Calculated properties

AlPtCaSr [No. 160] by r²SCAN+rVV10 => electric field gradient V$_{zz}$ at Pt 13.6 ×10²¹ V/m², platinum electric field gradient (EFG) asymmetry parameter 0.00
Sr2IrO3 [Immm] by r²SCAN => electric field gradient V$_{zz}$ at Ir -7.64 ×10²¹ V/m², iridium electric field gradient (EFG) asymmetry parameter 0.06
Au$_{2}$IrSr$_{6}$ [No. 58] by r²SCAN => electric field gradient V$_{zz}$ at Ir 1.27 ×10²¹ V/m², iridium electric field gradient (EFG) asymmetry parameter 0.46, Ir quadrupolar coupling magnitude 25.0 MHz, highest nuclear quadrupole resonance frequency of iridium 12.9 MHz, electric field gradient V$_{zz}$ at Au 4.02 ×10²¹ V/m², gold electric field gradient (EFG) asymmetry parameter 0.19
filled skutterudite Os4PrSb12 by r²SCAN => electric field gradient V$_{zz}$ at Os 13.8 ×10²¹ V/m², osmium electric field gradient (EFG) asymmetry parameter 0.00, Os quadrupolar coupling magnitude 288 MHz, highest nuclear quadrupole resonance frequency of osmium 144 MHz
PtPd$_{4}$Sr$_{2}$Ge$_{3}$ [No. 115] by r²SCAN => electric field gradient V$_{zz}$ at Pt -0.37 ×10²¹ V/m², platinum electric field gradient (EFG) asymmetry parameter 0.00
AuIrSe4 [P2/m] by r²SCAN => electric field gradient V$_{zz}$ at Au 24.6 ×10²¹ V/m², gold electric field gradient (EFG) asymmetry parameter 0.34, Au quadrupolar coupling magnitude 326 MHz, highest nuclear quadrupole resonance frequency of gold 166 MHz, electric field gradient V$_{zz}$ at Ir 7.11 ×10²¹ V/m², iridium electric field gradient (EFG) asymmetry parameter 0.28
SrRhPtSn2 [P4/nmm] by r²SCAN => electric field gradient V$_{zz}$ at Pt -6.66 ×10²¹ V/m², platinum electric field gradient (EFG) asymmetry parameter 0.00
PtIr$_{2}$ [No. 164] by r²SCAN => electric field gradient V$_{zz}$ at Ir 2.18 ×10²¹ V/m², iridium electric field gradient (EFG) asymmetry parameter 0.00, Ir quadrupolar coupling magnitude 43.1 MHz, highest nuclear quadrupole resonance frequency of iridium 21.6 MHz, electric field gradient V$_{zz}$ at Pt 2.98 ×10²¹ V/m², platinum electric field gradient (EFG) asymmetry parameter 0.00
Ga$_{2}$ZnCu$_{2}$Pt$_{2}$ [No. 12] by r²SCAN => electric field gradient V$_{zz}$ at Pt 9.76 ×10²¹ V/m², platinum electric field gradient (EFG) asymmetry parameter 0.96
Hg$_{3}$Eu [No. 194] by r²SCAN => electric field gradient V$_{zz}$ at Hg 9.26 ×10²¹ V/m², mercury electric field gradient (EFG) asymmetry parameter 0.12
PdAuGa4 [I41/amd] by r²SCAN => electric field gradient V$_{zz}$ at Au 1.83 ×10²¹ V/m², gold electric field gradient (EFG) asymmetry parameter 0.00
Zn$_{2}$Au$_{2}$Sr [No. 139] by r²SCAN => electric field gradient V$_{zz}$ at Au -13.3 ×10²¹ V/m², gold electric field gradient (EFG) asymmetry parameter 0.00
Sr3Pt2Sb4 [C2/m] by r²SCAN+rVV10 => electric field gradient V$_{zz}$ at Pt 13.3 ×10²¹ V/m², platinum electric field gradient (EFG) asymmetry parameter 0.90
IrCeGe$_{3}$ [No. 107] by r²SCAN => electric field gradient V$_{zz}$ at Ir -11.0 ×10²¹ V/m², iridium electric field gradient (EFG) asymmetry parameter 0.00, Ir quadrupolar coupling magnitude 218 MHz, highest nuclear quadrupole resonance frequency of iridium 109 MHz
IrMgCa$_{2}$O$_{6}$ [No. 14] by r²SCAN => electric field gradient V$_{zz}$ at Ir -1.85 ×10²¹ V/m², iridium electric field gradient (EFG) asymmetry parameter 0.31, Ir quadrupolar coupling magnitude 36.5 MHz, highest nuclear quadrupole resonance frequency of iridium 18.6 MHz
PtPdMnMg [No. 119] by r²SCAN => electric field gradient V$_{zz}$ at Pt 12.2 ×10²¹ V/m², platinum electric field gradient (EFG) asymmetry parameter 0.00